Simulation summary

compound & symmetry & theory & remark & result \\
\hline
FeSi-type RuSi & P213, no. 198 & an optimally tuned hybrid (PBE-based, with a spin-orbit correction) & - & computed difference between the minimum direct gap and the fundamental gap with the optimally tuned hybrid functional 0.10 eV \\
orthorhombic In6Ba5O14 & Cmc21, no. 36 & an optimally tuned hybrid (PBE-based, with a spin-orbit correction) & - & computed difference between the minimum direct gap and the fundamental gap with the optimally tuned hybrid functional 0.03 eV \\
In3AlP4 & P-43m & an optimally tuned hybrid (PBE-based, with a spin-orbit correction) & - & computed difference between the minimum direct gap and the fundamental gap with the optimally tuned hybrid functional 0.00 eV \\
chalcopyrite GaAgTe2 & - & an optimally tuned hybrid (PBE-based, with a spin-orbit correction) & - & computed difference between the minimum direct gap and the fundamental gap with the optimally tuned hybrid functional 0.00 eV \\
Mg2Si5N8 & Cc & an optimally tuned hybrid (PBE-based) & - & computed difference between the minimum direct gap and the fundamental gap with the optimally tuned hybrid functional 0.09 eV; tuned short-range exact-exchange mixing parameter 29.4 %; spread of the WF selected for tuning 1.32 Å² \\
orthorhombic Mg3TeSe2 & Immm, no. 71 & an optimally tuned hybrid (PBE-based, with a spin-orbit correction) & - & computed difference between the minimum direct gap and the fundamental gap with the optimally tuned hybrid functional 0.00 eV \\
BaAl(BO3)F2 & P-62c & an optimally tuned hybrid (PBE-based, with a spin-orbit correction) & - & computed difference between the minimum direct gap and the fundamental gap with the optimally tuned hybrid functional 0.08 eV \\
chalcopyrite ZnGeP2 & - & an optimally tuned hybrid (PBE-based, with a spin-orbit correction) & - & computed difference between the minimum direct gap and the fundamental gap with the optimally tuned hybrid functional 0.16 eV \\
monoclinic ZnCu2SiSeS3 & Cm, no. 8 & an optimally tuned hybrid (PBE-based, with a spin-orbit correction) & - & computed difference between the minimum direct gap and the fundamental gap with the optimally tuned hybrid functional 0.00 eV \\
La3BiO7 & Cmcm & an optimally tuned hybrid (PBE-based, with a spin-orbit correction) & - & computed difference between the minimum direct gap and the fundamental gap with the optimally tuned hybrid functional 0.25 eV \\
monoclinic GeTe2O6 & P21/c, no. 14 & an optimally tuned hybrid (PBE-based, with a spin-orbit correction) & - & computed difference between the minimum direct gap and the fundamental gap with the optimally tuned hybrid functional 0.08 eV \\
cubic Sn2Nd2O7 & Fd-3m, no. 227 & an optimally tuned hybrid (PBE-based) & 4f levels left out & computed difference between the minimum direct gap and the fundamental gap with the optimally tuned hybrid functional 0.00 eV; tuned short-range exact-exchange mixing parameter 24.9 %; spread of the WF selected for tuning 1.14 Å² \\
orthorhombic Sc2Ba2O5 & Pbam, no. 55 & an optimally tuned hybrid (PBE-based, with a spin-orbit correction) & - & computed difference between the minimum direct gap and the fundamental gap with the optimally tuned hybrid functional 0.15 eV \\
CuGeON & Pmc21 & an optimally tuned hybrid (PBE-based, with a spin-orbit correction) & - & computed difference between the minimum direct gap and the fundamental gap with the optimally tuned hybrid functional 0.37 eV \\
orthorhombic Mg6Ge2Si & Immm, no. 71 & an optimally tuned hybrid (PBE-based, with a spin-orbit correction) & - & computed difference between the minimum direct gap and the fundamental gap with the optimally tuned hybrid functional 0.31 eV \\
triclinic ordered Ba2GeTe2.5Se1.5 & P1, no. 1 & an optimally tuned hybrid (PBE-based, with a spin-orbit correction) & - & computed difference between the minimum direct gap and the fundamental gap with the optimally tuned hybrid functional 0.00 eV \\
rhombohedral CuLuO2 & R-3m, no. 166 & an optimally tuned hybrid (PBE-based, with a spin-orbit correction) & - & computed difference between the minimum direct gap and the fundamental gap with the optimally tuned hybrid functional 0.13 eV \\
monoclinic AuAgO2 & P21/c, no. 14 & an optimally tuned hybrid (PBE-based, with a spin-orbit correction) & - & computed difference between the minimum direct gap and the fundamental gap with the optimally tuned hybrid functional 0.27 eV \\
monoclinic Sr2Ge3O8 & C2/m, no. 12 & an optimally tuned hybrid (PBE-based, with a spin-orbit correction) & - & computed difference between the minimum direct gap and the fundamental gap with the optimally tuned hybrid functional 0.33 eV \\
rhombohedral AlBiO3 & - & an optimally tuned hybrid (PBE-based, with a spin-orbit correction) & - & computed difference between the minimum direct gap and the fundamental gap with the optimally tuned hybrid functional 0.01 eV \\
orthorhombic Ag3AsS4 & Pmn21, no. 31 & an optimally tuned hybrid (PBE-based, with a spin-orbit correction) & - & computed difference between the minimum direct gap and the fundamental gap with the optimally tuned hybrid functional 0.03 eV \\
tetragonal ordered BeGe0.5Si0.5P2 & I-4, no. 82 & an optimally tuned hybrid (PBE-based, with a spin-orbit correction) & - & computed difference between the minimum direct gap and the fundamental gap with the optimally tuned hybrid functional 0.36 eV \\
trigonal Mg2CaAs2 & P-3m1, no. 164 & an optimally tuned hybrid (PBE-based, with a spin-orbit correction) & - & computed difference between the minimum direct gap and the fundamental gap with the optimally tuned hybrid functional 0.59 eV \\
orthorhombic HgAg2SiSe3S & Pmn21, no. 31 & an optimally tuned hybrid (PBE-based, with a spin-orbit correction) & - & computed difference between the minimum direct gap and the fundamental gap with the optimally tuned hybrid functional 0.04 eV \\